Computed values

Task: estimate the r2SCAN+rVV10 result for orthorhombic Nd4Te3Zn (space group Cmmm).
Answer: width of the energy window where the principal components of Re ε differ in sign 0.00 eV, C* 8, lightness L* 63, red–green coordinate a* 5, b* 5.9 and smallest eigenvalue of the plasma frequency tensor 2.03 eV

Task: estimate the r2SCAN result for orthorhombic BCoFe (space group Fmmm).
Answer: width of the energy window where the principal components of Re ε differ in sign 0.00 eV, C* 2, lightness L* 78, red–green coordinate a* 2, b* 0.0 and smallest eigenvalue of the plasma frequency tensor 4.54 eV

Q: What does r2SCAN+rVV10 give for hexagonal Ge3Ti2Zr3 (space group P6_3/mcm)?
A: The width of the energy window where the principal components of Re ε differ in sign is 0.00 eV, the C* is 5, the lightness L* is 78, the red–green coordinate a* is -3, the b* is 4 and the smallest eigenvalue of the plasma frequency tensor is 2.28 eV.

Task: estimate the r2SCAN result for hexagonal SnSrZn (space group P6_3/mmc).
Answer: width of the energy window where the principal components of Re ε differ in sign 0.00 eV, C* 15, lightness L* 78, red–green coordinate a* -1, b* 15 and solar absorptance of a flat surface 50 %